Calculated properties

Q: What does r2SCAN give for CdO (I4/mcm) (at 300 K)?
A: The frequency at 50% cumulative lattice thermal conductivity is 36 cm^-1 and the frequency at 90% cumulative lattice thermal conductivity is 127 cm^-1.